Computed values

PBEsol ΔSCF on r²SCAN+rVV10 geometries gives an O atom (bonded to C, and to Ga of the surface) of intact adsorbed acetylacetone (enol) on clean β-Ga₂O₃(010) surface (surface concentration Γ = 0.73 nm⁻²) (remark: its lab check passed, but had no case like this; the surface is metastable, as it has a lower form; at best metastable, as a reacted form is lower; a bond of the surface opens) an O 1s core-level binding energy (CLBE, from the surface's pre-adsorption vacuum level, aligned to one measured peak) of 537.79 eV and an O 1s core-level shift with respect to the substrate line of 1.36 eV.
r²SCAN ΔSCF on r²SCAN+rVV10 geometries gives a surface O atom (bonded to 2 Al, and to Al of the adsorbate; level with the adsorbate-free surface's top heavy atom; one of 2 alike) beside the adsorbed product of the step (O)2AlMe* + H2O → (O)2Al(OH)* + CH4 (earlier: AlMe3 monomer binds at O-H and loses Me as CH4, then the grafted group loses Me as CH4 to another O-H) on α-Al₂O₃ (0001) (hydroxylated, bridging OH: 15.3 nm⁻²) (surface concentration Γ = 0.73 nm⁻²) (remark: its lab check passed, but had no case like this; the product may have lower forms) an O 1s core-level binding energy (CLBE, from the surface's pre-adsorption vacuum level, aligned to one measured peak) of 534.20 eV, an O 1s core-level shift with respect to the substrate line of -0.04 eV, an O 1s XPS shift due to initial-state effects, measured from the substrate's own peak of -0.53 eV and a final-state (screening) contribution to the O 1s binding energy shift from the substrate line of 0.49 eV.